First-principles data

Mg6SSeTe4 in #156 | MACE-MPA-0 (machine-learned potential) | C44: 11.47 GPa | Poisson's ratio (Hill): 0.350 | longitudinal sound speed in the polycrystalline material: 4.191 km/s | transverse sound velocity v_t of the polycrystalline aggregate: 2.013 km/s | Θ_D (elastic): 213.9 K
Nb2LaNaO6 in #123 | MACE-MPA-0 (machine-learned potential) | C44: 29.36 GPa | Poisson's ratio (Hill): 0.364 | longitudinal sound speed in the polycrystalline material: 6.844 km/s | transverse sound velocity v_t of the polycrystalline aggregate: 3.164 km/s | Θ_D (elastic): 448.3 K
LaGaSn in P6/mmm | SevenNet-0 (machine-learned potential) | C44: 6.74 GPa | Poisson's ratio (Hill): 0.468
Al3Ga4Sb2As5 in #160 | PET-OMAD-S (machine-learned potential) | C44: 28.85 GPa | Poisson's ratio (Hill): 0.264 | Vickers hardness (empirical model): 4.938 GPa | longitudinal sound speed in the polycrystalline material: 4.639 km/s | transverse sound velocity v_t of the polycrystalline aggregate: 2.626 km/s | Θ_D (elastic): 299.5 K
ZnHgSSe in #160 | DFT (LDA) | C44: 19.66 GPa | Poisson's ratio (Hill): 0.354 | longitudinal sound speed in the polycrystalline material: 3.730 km/s | transverse sound velocity v_t of the polycrystalline aggregate: 1.771 km/s | Θ_D (elastic): 208.3 K
Fe4NbHf3 in #123 | SevenNet-l3i5 (machine-learned potential) | C44: 24.19 GPa | Poisson's ratio (Hill): 0.417 | longitudinal sound speed in the polycrystalline material: 4.437 km/s | transverse sound velocity v_t of the polycrystalline aggregate: 1.676 km/s | Θ_D (elastic): 228.9 K
Ti4ZrS10 in #164 | rVV10 | C44: 12.34 GPa | Poisson's ratio (Hill): 0.232
AuMgRbTe2 in #119 | PBEsol+D3(BJ) (remark: doubtful: the cell is unstable against strain in DFT) | C44: 10.34 GPa | Poisson's ratio (Hill): 0.324 | longitudinal sound speed in the polycrystalline material: 2.878 km/s | transverse sound velocity v_t of the polycrystalline aggregate: 1.470 km/s | Θ_D (elastic): 160.9 K
Co4MnTi in #216 | DFT-PBEsol | C44: 105.4 GPa | max. atomic spin moment m_s: 3.322 μ_B | magneto-crystalline anisotropy energy per atom (positive values indicate an easy axis): 0.000 meV/atom | uniaxial magnetocrystalline anisotropy constant K_u (positive for easy axis): 0.000 MJ/m³ | orbital magnetic moment of the most magnetic element: 0.024 μ_B | Poisson's ratio (Hill): 0.291
HfPo in #194 | PET-MAD-S 1.6 (machine-learned potential) | C44: 43.97 GPa | Poisson's ratio (Hill): 0.261 | longitudinal sound speed in the polycrystalline material: 3.473 km/s | transverse sound velocity v_t of the polycrystalline aggregate: 1.975 km/s | Θ_D (elastic): 221.3 K
Al6N5P in #146 | PET-OMAD-S (machine-learned potential) | C44: 79.82 GPa | Poisson's ratio (Hill): 0.268 | Vickers hardness (empirical model): 13.59 GPa | longitudinal sound speed in the polycrystalline material: 9.595 km/s | transverse sound velocity v_t of the polycrystalline aggregate: 5.403 km/s | Θ_D (elastic): 786.1 K
Mn2NbZrGe2 in #99 | PET-OMat-S (machine-learned potential) | C44: 80.74 GPa | Poisson's ratio (Hill): 0.261 | longitudinal sound speed in the polycrystalline material: 5.747 km/s | transverse sound velocity v_t of the polycrystalline aggregate: 3.268 km/s | Θ_D (elastic): 431.4 K
Sn2Cd2MgS5 in #166 | SevenNet-l3i5 (machine-learned potential) | C44: 25.29 GPa | Poisson's ratio (Hill): 0.345 | longitudinal sound speed in the polycrystalline material: 4.429 km/s | transverse sound velocity v_t of the polycrystalline aggregate: 2.156 km/s | Θ_D (elastic): 257.8 K
Au4Zr in #87 | EAM (force field) | C44: 35.49 GPa | Poisson's ratio (Hill): 0.442 | longitudinal sound speed in the polycrystalline material: 3.166 km/s | transverse sound velocity v_t of the polycrystalline aggregate: 1.018 km/s | Θ_D (elastic): 129.8 K
Al3Ru2Mn in #123 | DFT (r2SCAN) (remark: doubtful) | C44: 114.4 GPa | orbital magnetic moment of the most magnetic element: 0.019 μ_B | Poisson's ratio (Hill): 0.225 | longitudinal sound speed in the polycrystalline material: 6.712 km/s | transverse sound velocity v_t of the polycrystalline aggregate: 3.997 km/s | Θ_D (elastic): 552.4 K
AgCo2Ti2 in #127, using the Hf2Co2Ag cell parameters | PET-OMat-S (machine-learned potential) | C44: 30.67 GPa | Poisson's ratio (Hill): 0.322 | longitudinal sound speed in the polycrystalline material: 4.114 km/s | transverse sound velocity v_t of the polycrystalline aggregate: 2.107 km/s | Θ_D (elastic): 278.1 K
FeCsF6 in #166 | SevenNet-0 (machine-learned potential) | C44: 0.96 GPa | Poisson's ratio (Hill): 0.384 | longitudinal sound speed in the polycrystalline material: 1.925 km/s | transverse sound velocity v_t of the polycrystalline aggregate: 0.834 km/s | Θ_D (elastic): 106.8 K
NbRu5PtAl5 in I-4m2 | SevenNet-l3i5 (machine-learned potential) | C44: 70.23 GPa | Poisson's ratio (Hill): 0.362 | longitudinal sound speed in the polycrystalline material: 5.723 km/s | transverse sound velocity v_t of the polycrystalline aggregate: 2.659 km/s | Θ_D (elastic): 368.4 K
Al4NiCo5Ta2 in #139 | PET-OMat-S (machine-learned potential) | C44: 112.5 GPa | Poisson's ratio (Hill): 0.300 | longitudinal sound speed in the polycrystalline material: 5.701 km/s | transverse sound velocity v_t of the polycrystalline aggregate: 3.047 km/s | Θ_D (elastic): 436.5 K
CoWTaTi in #216 | hybrid DFT (HSE06) | C44: 88.71 GPa | Poisson's ratio (Hill): 0.290 | longitudinal sound speed in the polycrystalline material: 5.268 km/s | transverse sound velocity v_t of the polycrystalline aggregate: 2.867 km/s | Θ_D (elastic): 386.6 K
Ni2CoMg5O8 in #123 | DFT (r2SCAN) (remark: not the ground state) | C44: 108.0 GPa | max. atomic spin moment m_s: 2.636 μ_B | Poisson's ratio (Hill): 0.238 | longitudinal sound speed in the polycrystalline material: 8.412 km/s | transverse sound velocity v_t of the polycrystalline aggregate: 4.934 km/s | Θ_D (elastic): 774.7 K
NbCoGa in P-62m | SevenNet-0 (machine-learned potential) (remark: doubtful: it relaxed to a cell whose proportions differ from the given one's by over 8%) | C44: 65.35 GPa | Poisson's ratio (Hill): 0.381 | longitudinal sound speed in the polycrystalline material: 5.184 km/s | transverse sound velocity v_t of the polycrystalline aggregate: 2.277 km/s | Θ_D (elastic): 316.1 K
Sn5SSe3Te in #160 | PET-OMat-S (machine-learned potential) | C44: 9.34 GPa | Poisson's ratio (Hill): 0.366 | longitudinal sound speed in the polycrystalline material: 2.801 km/s | transverse sound velocity v_t of the polycrystalline aggregate: 1.286 km/s | Θ_D (elastic): 141.5 K
InScLa2N in #123 | PET-OMat-S (machine-learned potential) | C44: 53.29 GPa | Poisson's ratio (Hill): 0.266 | longitudinal sound speed in the polycrystalline material: 4.530 km/s | transverse sound velocity v_t of the polycrystalline aggregate: 2.559 km/s | Θ_D (elastic): 292.7 K
PtZr3Hf3Sb2 in #189 | PET-OMat-S (machine-learned potential) | C44: 64.18 GPa | Poisson's ratio (Hill): 0.328 | longitudinal sound speed in the polycrystalline material: 4.124 km/s | transverse sound velocity v_t of the polycrystalline aggregate: 2.086 km/s | Θ_D (elastic): 249.4 K
AlGa4In2As7 in #160 | PET-OMAD-S (machine-learned potential) | C44: 27.11 GPa | Poisson's ratio (Hill): 0.280 | Vickers hardness (empirical model): 4.696 GPa | longitudinal sound speed in the polycrystalline material: 4.439 km/s | transverse sound velocity v_t of the polycrystalline aggregate: 2.453 km/s | Θ_D (elastic): 280.8 K
Sn6Se5S in #189 | MACE-MPA-0 (machine-learned potential) | C44: 28.52 GPa | Poisson's ratio (Hill): 0.315 | longitudinal sound speed in the polycrystalline material: 3.500 km/s | transverse sound velocity v_t of the polycrystalline aggregate: 1.819 km/s | Θ_D (elastic): 200.6 K
V2Al2BaO8 in #147 | SevenNet-l3i5 (machine-learned potential) | C44: 19.66 GPa | Poisson's ratio (Hill): 0.358 | longitudinal sound speed in the polycrystalline material: 5.604 km/s | transverse sound velocity v_t of the polycrystalline aggregate: 2.638 km/s | Θ_D (elastic): 345.7 K
InSc2Se in #160 | PET-OMAD-S (machine-learned potential) | C44: 48.08 GPa | Poisson's ratio (Hill): 0.278 | longitudinal sound speed in the polycrystalline material: 4.747 km/s | transverse sound velocity v_t of the polycrystalline aggregate: 2.634 km/s | Θ_D (elastic): 312.9 K
Li2SrGeSe4 in I-42m | PET-OMat-S (machine-learned potential) | C44: 17.97 GPa | Poisson's ratio (Hill): 0.285 | longitudinal sound speed in the polycrystalline material: 3.704 km/s | transverse sound velocity v_t of the polycrystalline aggregate: 2.031 km/s | Θ_D (elastic): 231.1 K
antimony selenobromide in #186 | PET-OMAD-S+D3(BJ) (machine-learned potential) | C44: 15.98 GPa | Poisson's ratio (Hill): 0.284
Al5Pt2Ti in #139 | EAM (force field) (remark: doubtful: it relaxed to a cell whose proportions differ from the given one's by over 8%) | C44: 44.76 GPa | Poisson's ratio (Hill): 0.363 | longitudinal sound speed in the polycrystalline material: 4.873 km/s | transverse sound velocity v_t of the polycrystalline aggregate: 2.259 km/s | Θ_D (elastic): 301.4 K